{"compound": "HfTaGe", "space_group": "P4/nmm", "system": "at 5 GPa", "method": "M11-L", "DOS within ~0.2 eV of EF [states/eV per atom]": 0.344}
{"compound": "ScV2B6", "space_group": "P63/mmc, #194", "method": "HSE", "remark": "doubtful: it includes the strain energy of another functional's geometry", "relative energy taking the P6/mmm atomic ordering with 50% unlike-species pairs as zero [meV atom⁻¹]": -8.848}
{"compound": "Na2CaBr4", "space_group": "I4/mmm, #139", "method": "r²SCAN", "directionally averaged hole effective mass (harmonic mean) [mₑ]": 1.682}
{"compound": "Cu2CoAl3", "space_group": "P4/mmm", "method": "DFT-LDA", "remark": "doubtful: it includes the strain energy of another functional's geometry", "enthalpy of formation [eV atom⁻¹]": -0.37}
{"compound": "Mo2NbW5", "space_group": "Cmmm", "method": "PET-MAD-S 1.6 (machine-learned potential)", "enthalpy of formation [eV atom⁻¹]": -0.01}
{"compound": "RuCoPtPd", "space_group": "Pmmm", "method": "DFT-LDA", "DOS within ~0.2 eV of EF [states/eV per atom]": 1.593, "average Fermi velocity [10⁵ m/s]": 3.009, "spin polarisation in the vicinity of the Fermi level [%]": -11.66, "highest spin magnetic moment among all atomic sites [μ_B]": 1.350}
{"compound": "WIr2Co", "space_group": "Amm2, #38", "method": "r²SCAN", "bulk modulus B0 [GPa]": 325}
{"compound": "NbMoB2", "space_group": "Amm2, #38", "method": "r²SCAN", "calculated band gap [eV]": 0.00}
{"compound": "CoCrF6", "space_group": "R-3, #148", "method": "SOGGA11", "net magnetic moment μ [Bohr magnetons per atom]": 0.12}
{"compound": "Na2VS2F", "space_group": "C2/m", "system": "at 4 GPa", "method": "r²SCAN", "DOS within ~0.4 eV of EF [states/eV per atom]": 0.310, "highest spin magnetic moment among all atomic sites [μ_B]": 1.599}
{"compound": "Gd2CrO6", "space_group": "I-42m, #121", "method": "r²SCAN", "remark": "doubtful", "electron effective mass [mₑ]": 1.55}
{"compound": "CoPt", "space_group": "P-3m1, #164", "system": "biaxial ε∥ = +0.5%, (0001) plane", "method": "EAM (force field)", "strain energy [meV atom⁻¹]": 0.681, "mean in-plane stress σ∥ (positive = tensile) [GPa]": 1.686}
{"compound": "Ir3RhAl4", "space_group": "P2/m, #10", "method": "GGA-PBEsol", "V/N [A^3/atom]": 13.7}
{"compound": "Ba3Ce4O9", "space_group": "R3, #146", "method": "GGA-PBEsol", "enthalpy of formation [eV atom⁻¹]": -3.09}
{"compound": "InGa6As7", "space_group": "R3, #146", "system": "keeping the InGa6P7 lattice", "method": "r²SCAN", "directionally averaged hole effective mass (harmonic mean) [mₑ]": 0.163}
{"compound": "Rb2GeBr2I2", "space_group": "I4/mmm, #139", "method": "HSEsol", "calculated minimum direct band gap [eV]": 1.640, "directionally averaged hole effective mass (harmonic mean) [mₑ]": 0.179}